DFT results

| crystal | space group | theory | refractive index in r2SCAN | birefringence in r2SCAN |
|---|---|---|---|---|
| VO(AsO4) | P21/c | r2SCAN, on the structure from r2SCAN, of the electrons alone, at long wavelengths | 2.045 | 0.413 |